Simulation summary

Task: estimate the r2SCAN+rVV10 result for MgSe (space group I4/m).
Answer: effective mass of electrons 0.28 m_0

Task: estimate the r2SCAN+rVV10 result for monoclinic La₄SiSe₂S (space group P2/m).
Answer: ⟨ε2^inter⟩ (800–2500 nm) 4.7